Computed values

[DFT-HSE06] cubic yttria, Ti replacing Y (Ti_Y), charge 0, spin 1/2, on the Y site with 6 O at a mean 2.28 Å, about S6 symmetry, nucleus: Ti with 6 O at 2.14 to 2.16 Å, part of the defect and with the most spin (remark: not checked against measurements): quadrupole coupling constant eQV_zz/h for titanium-47 = -29.5 MHz, asymmetry parameter η = 0.00
[r2SCAN on HSE06 geometries] rutile TiO2 (P42/mnm), Ni on Ti's site, charge -1, spin 1/2, about C2h symmetry, nucleus: Ti with 6 O at 1.86 to 2.01 Å, 3.53 Å from the atom with the most spin, mean of 4 alike (remark: not checked against measurements): quadrupole coupling constant eQV_zz/h for titanium-47 = -23.2 MHz
[DD-PBE0 on HSE06 geometries] tetragonal SrTiO3 (I4/mcm), Ni on Ti's site, charge -1, spin 1/2, about C1 symmetry, nucleus: Ti with 6 O at 1.84 to 2.04 Å, 3.88 Å from the atom with the most spin, mean of 2 alike (remark: not checked against measurements; some of the distortion may be the host's own): quadrupole coupling constant eQV_zz/h for titanium-47 = -16.9 MHz
[DD-PBE0 on HSE06 geometries] beta-silicon nitride (P6₃/m, #176), pair made of Ti replacing Si and P replacing Si (Ti_Si–P_Si), charge 0, spin 1/2, about C1 symmetry, nucleus: Ti with 4 N at 1.91 to 1.98 Å, part of the defect and with the most spin (remark: not checked against measurements): quadrupole coupling constant eQV_zz/h for titanium-47 = 34.7 MHz